DFT results

- Nb-Ir-Rh-Al compound Nb4IrRhAl6 in P-3m1: PET-OMat-S (machine-learned potential) shear sound speed (polycrystalline) 3.627 km s⁻¹, θ_D^el 478.2 K
- Ta-W-Mo compound TaWMo2 in Imm2, (010) face, 9.0 Å thick film: SevenNet-l3i5 (machine-learned potential) surface energy σ 2.7 J/m2
- BaThSb2 in R-3m, (11-20) surface, 11.5 Å film: HISS ionization potential 3.7 eV
- zirconium gallium oxide (Zr6GaO) in R-3: r²SCAN mean atomic volume 20 Å^3/atom
- Nb-Mo compound NbMo6 in R-3m, (10-11) face, 7.6 Å thick film: SCAN+rVV10 (remark: doubtful: it includes the strain energy of another functional's geometry) surface energy σ 3.6 J/m2
- calcium chloride, slab cut parallel to the (101) plane, about 14 Å thick, with iodine in place of the outermost chlorine: r²SCAN EA 2.4 eV
- zirconium iridium arsenide (ZrIrAs) in Imm2, (100) face, 4.1 Å thick film: r²SCAN avg. NN distance r_NN 2.556 angstrom, extent of the slab's atomic coordinates along the surface normal 2.732 angstrom, minimum atomic pair distance r_min 2.480 angstrom
- niobium nickel boride (NbNiB) in P-62m, Fe-on-Ni substitution (Fe_Ni), 1 out of 9: HSE06 (remark: doubtful: it includes the strain energy of another functional's geometry) substitution energy 0.3 eV
- Mg-Zn-In compound Mg3ZnIn2 in P4/mmm, neutral Mg-on-In antisite defect (Mg_In), vs. pure elements, 24 atoms/cell: HSE06 (remark: doubtful: it includes the strain energy of another functional's geometry) E_form 0.1 eV
- Zr6BI12 in R-3, neutral B interstitial, 38-atom cell, from the pure elements: r²SCAN E_form 1.1 eV
- C49 titanium disilicide: HSE06 electronic density of states near the Fermi level (within about 0.4 eV) 0.212 states/eV per atom
- Nb3Ta3As2P4 in Imm2: HSE06 electronic density of states near the Fermi level (within about 0.4 eV) 0.132 states/eV per atom
- Mn-Co compound Mn3Co2, slab cut parallel to the (001) plane, ~9 Å slab cut parallel to {11-21} of the hexagonal parent structure, with Ni occupying the outermost Co sites: PBEsol (remark: doubtful) net magnetic moment μ 0.7 μB per atom
- chromium nitride in I4/mmm, Co-on-Cr substitution (Co_Cr), 1 out of 16: r²SCAN electronic density of states near the Fermi level (within about 0.4 eV) 0.186 states/eV per atom, near-E_F spin polarization 12.43 %, total spin moment per cell 2.9 Bohr magnetons, maximum local spin moment 2.443 Bohr magnetons
- tin sulfide (Sn4S5) in I4/m: HSE06 (remark: doubtful: it includes the strain energy of another functional's geometry) formation energy per atom -0.3 eV atom⁻¹
- HgAsP (11-20) in R3m, 5.1 Å thick film: r²SCAN calculated E_gap 1.5 eV
- W3MoGe4Si4 in P4mm, neutral Ge vacancy (next to 1 Ge, 4 Si and 5 W), 48-atom cell: PBEsol electronic density of states near the Fermi level (within about 0.4 eV) 0.250 states/eV per atom
- Co-Ni-Al compound Co2Ni3Al2 in C2/m, (100) face, 11.2 Å thick film: r²SCAN calculated E_gap 0.0 eV
- keithconnite (Pd20Te7), N-on-Te substitution (N_Te) (12-fold site), 1 out of 7: HSE06 substitution energy 5.8 eV
- ScGeTe in P4/nmm: r²SCAN electronic density of states near the Fermi level (within about 0.2 eV) 0.438 states/eV per atom
- calcium lead sulfide (CaPb4S5) in I4/m, neutral native Pb interstitial (Pb_i), cell size N_atoms = 30: PBEsol calculated electronic gap between occupied and empty levels 0.246 eV
- tungsten titanium molybdenum sulfide (W2TiMoS8) in Pmm2, As-on-S substitution (As_S) (next to 2 Mo and 1 W), 1 out of 32: GAM (remark: doubtful: it includes the strain energy of another functional's geometry) substitution energy 1.7 eV
- cuprous oxide in Pn-3m, Ge-on-Cu substitution (Ge_Cu), 6.25% Ge doping: HSE12 (remark: doubtful) calculated max. energy gap near E_F 0.941 eV, total spin moment per cell 0.500 Bohr magnetons, maximum local spin moment 0.129 Bohr magnetons [measured: undoped Cu2O (Pn-3m): band gap = 2.17 eV (0 K)]
- B2AlIn5Sb4As4 in Imm2: r²SCAN electronic density of states near the Fermi level (within about 0.4 eV) 0.087 states/eV per atom, mixing energy relative to BAl3Sb2As2 and BIn3Sb2As2 in the Cmm2 structure 9.409 meV atom⁻¹
- HgZn5S5Se in P3m1, Cl substituting for S (site 5 of 5), 1 in 20: HSE06 calculated max. energy gap near E_F 1.696 eV, calculated electronic gap between occupied and empty levels 0.000 eV
- PdK5O2Br in P4/mmm, neutral native K interstitial (K_i), cell size N_atoms = 36: DD-r2SCANH calculated max. energy gap near E_F 1.230 eV, calculated electronic gap between occupied and empty levels 1.185 eV, total spin moment per cell 1 Bohr magnetons, maximum local spin moment 0.020 Bohr magnetons
- palladium nickel selenide (PdNi5Se8) in I-4m2, neutral Se-on-Ni antisite defect (Se_Ni) (4-fold site), cell size N_atoms = 28: HSE06 electronic density of states near the Fermi level (within about 0.4 eV) 0.390 states/eV per atom
- AlHf4C2Te (11-20) in P-6m2, 5.0 Å thick film: PET-OMat-S (machine-learned potential) surface energy σ 1.8 J/m2
- Sc2InN3 in P4/nmm: OFR2 calculated E_gap 0.4 eV
- Ca2SnO4 in Pbam, Bi substituting for Ca, 1 in 8: r²SCAN substitution energy 6.8 eV
- LiSb3O8 in P21/c: HSE06 calculated max. energy gap near E_F 3.045 eV, calculated electronic gap between occupied and empty levels 3.045 eV
- Be4SiC3N8 in C2: RS-DDH calculated E_gap 5.5 eV